Calculated properties

wurtzite-type AlN(0001) capacitor with Ti-terminated TiN(111) electrodes at zero bias, 8 cation planes thick, rock-salt TiN strained to fit the film, abrupt single-domain model, with 1/3 N removed for each outermost cation at its top interface, polarized away from the top interface; TASK on r2SCAN+rVV10 geometries (remark: not checked against measurements; sensitive to spin in the reference capacitor); change in the top electron barrier on going from the stoichiometric to the off-stoichiometric interface: -0.91 eV